Computed values

At the r2SCAN+rVV10 level, RhCsTe₂ (0001) in P6₃/mmc shows a surface energy of 0.44 J/m². At the r2SCAN level, the (102) surface of Ti2Co4BeSi in I41/amd shows a surface energy of 2.58 J/m². At the r2SCAN+rVV10 level, RhTaGe (1 1 0) in F4̄3m shows a surface energy of 2.78 J/m². At the r2SCAN level, Sn₂Na₂S₃ (0 2 1) in Cm shows a surface energy of 0.36 J/m². According to r2SCAN+rVV10, Sn₂CdHgCs₄ (1 3 0) in C2/m has a surface energy of 0.29 J/m². According to r2SCAN, Ga₈Mg₃Se₉S₆ (1 0 1̄) in P1 has a surface energy of 0.50 J/m². According to r2SCAN, CoFe₂Mn (1 1 1) in F4̄3m has a surface energy of 2.36 J/m². At the r2SCAN level, PaAcO₄ (011̄2) in R3̄m shows a surface energy of 0.74 J/m². At the r2SCAN+rVV10 level, the (100) surface of CsLiYTe3 in Cmcm shows a surface energy of 0.23 J/m². At the r2SCAN+rVV10 level, As₅Te₄ (0001) in P3̄m1 shows a surface energy of 0.34 J/m². According to r2SCAN+rVV10, Sn₃PbTe₄ (1 0 0) in Pm3̄m has a surface energy of 0.34 J/m². According to r2SCAN, V₂PbBaCs₂O₈ (1 0 0) in P2₁ has a surface energy of 0.31 J/m². According to r2SCAN+D4, W₆Ta (101̄0) in R3̄m has a surface energy of 3.97 J/m². At the PBEsol level, ScCoTe (1 1 0) in F4̄3m (without spin polarization) shows a surface energy of 1.37 J/m². At the r2SCAN+rVV10 level, ZrRaSe₃ (213̄0) in P6₃/mmc shows a surface energy of 0.46 J/m². At the r2SCAN level, the (110) surface of Ca2GaAlO5 in Ima2 shows a surface energy of 1.46 J/m².